DFT results

TaRuCu2 (space group I4/mmm, #139) by r2SCAN -> average Bader volume per Ta atom 13.1 Å^3, average Bader volume per Ru atom 16.7 Å^3, average Bader volume per Cu atom 12.2 Å^3
BiAl2BO6 (space group C2/c, #15) by r2SCAN -> average Bader volume per Bi atom 16.8 Å^3, average Bader volume per Al atom 3.7 Å^3, average Bader volume per B atom 1.1 Å^3, average Bader volume per O atom 15.0 Å^3
Ca4ZnIn (space group C2/c, #15) by r2SCAN -> average Bader volume per Ca atom 19.2 Å^3, average Bader volume per Zn atom 42.5 Å^3, average Bader volume per In atom 70.8 Å^3
BaLaInSe4 (space group P21/m) by r2SCAN+rVV10 -> average Bader volume per Ba atom 28.1 Å^3, average Bader volume per La atom 22.7 Å^3, average Bader volume per In atom 18.8 Å^3, average Bader volume per Se atom 35.9 Å^3
C10H18O4Sn2 (space group P-1, #2) by r2SCAN+rVV10 -> average Bader volume per Sn atom 16.3 Å^3, average Bader volume per H atom 7.0 Å^3, average Bader volume per C atom 11.1 Å^3, average Bader volume per O atom 16.7 Å^3
Ag2Mg2AsO6 (space group C2/m) by r2SCAN -> average Bader volume per Ag atom 18.8 Å^3, average Bader volume per Mg atom 4.6 Å^3, average Bader volume per As atom 5.9 Å^3, average Bader volume per O atom 13.4 Å^3
Ca3PdAg2 (space group Cmmm) by r2SCAN -> average Bader volume per Ca atom 14.6 Å^3, average Bader volume per Pd atom 33.2 Å^3, average Bader volume per Ag atom 33.0 Å^3
Sr3GeO5 (space group P4/ncc, #130) by r2SCAN -> average Bader volume per Sr atom 16.9 Å^3, average Bader volume per Ge atom 8.0 Å^3, average Bader volume per O atom 16.1 Å^3
Th4CmO10 (space group I4/mmm) by r2SCAN -> average Bader volume per Th atom 17.0 Å^3, average QTAIM atomic volume of Cm 15.4 Å^3, average Bader volume per O atom 13.2 Å^3
Sc8CuC4 (space group I4/m, #87) by r2SCAN -> average Bader volume per Sc atom 12.9 Å^3, average Bader volume per Cu atom 38.8 Å^3, average Bader volume per C atom 19.3 Å^3
Tl3ThF7 (space group Cm) by r2SCAN -> average Bader volume per Tl atom 30.7 Å^3, average Bader volume per Th atom 18.0 Å^3, average Bader volume per F atom 16.3 Å^3
Th2ScB6C3 (space group P6/mmm, #191) by r2SCAN -> average Bader volume per Th atom 18.8 Å^3, average Bader volume per Sc atom 10.0 Å^3, average Bader volume per B atom 8.1 Å^3, average Bader volume per C atom 13.3 Å^3